Calculated properties

| Compound | Symmetry | Case | Functional | Result | measured |
|---|---|---|---|---|---|
| V3Se4 | C2/m | - | r²SCAN+rVV10 | maximum local moment m_max 1.97 Bohr magnetons; μ_0M_s 0.00 T; unsigned degree of spin polarisation at E_F 0.00 %; ferromagnetic stabilization energy relative to the lowest competing magnetic order -60 meV per magnetic atom | - |
| RuMgLaBaO6 | I-4 | - | r²SCAN+rVV10 | V/N 12.5 Å^3/atom | - |
| Zn4SeS3 | R3m | - | r²SCAN | ρ 4.46 g cm⁻³; energy above the convex hull of competing phases 10 meV per atom; cohesive energy (E_coh) 3.10 eV atom⁻¹ | - |
| Ti2CuIn | I4/mmm | - | GGA-PBEsol | total magnetic moment per atom 0.00 μB per atom | - |
| Mg2CuO3 | Immm | - | r²SCAN+U | V/N 9.3 Å^3/atom | - |
| rocksalt ZrS | - | - | r²SCAN | ΔH_f -1.56 eV atom⁻¹ | - |
| FeCu2I4 | I-42m | - | r²SCAN+U | shear elastic modulus 11 GPa; Young's modulus of elasticity 28 GPa | - |
| CaLiH | P4/nmm | - | r²SCAN | V/N 21.0 Å^3/atom | - |
| CaO3 | Aea2 | - | AFQMC on cohesion (against r²SCAN) | change in cohesive energy on going from DFT to auxiliary-field QMC -0.14 eV atom⁻¹ | - |
| NaKCl2 | R-3m | - | r²SCAN+rVV10 | ρ 2.16 g cm⁻³; energy above the convex hull of competing phases 19 meV per atom; cohesive energy (E_coh) 3.36 eV atom⁻¹ | Na0.5K0.5Cl (alloy, Fm-3m): density 2.0368 g/cm³ (directly measured bulk density, includes Schottky defects) |
| c-BAs | - | - | AFQMC on cohesion (with the RPA's size correction) | AFQMC atomization energy per atom 4.63 eV atom⁻¹; relative correlation contribution to the cohesive energy 40 % | - |
| α′-Ga2S3 | Cc | - | derived from G0W0 from HSE06 | band gap increase from HSE06 to G0W0 0.65 eV | - |
| V6CuO15 | Cm | - | r²SCAN+U | ρ 3.83 g cm⁻³; energy above the convex hull of competing phases 22 meV per atom; density of states at the Fermi level 0.10 per eV per atom | - |
| InPt | C2/m | (11-1) facet | r²SCAN | E_vac − E_F 4.34 eV | - |
| bazirite (ZrBaSi3O9) | - | - | r²SCAN | total magnetic moment per atom 0.00 μB per atom | - |
| Fe2MnB4 | Immm | - | r²SCAN | V/N 7.9 Å^3/atom | - |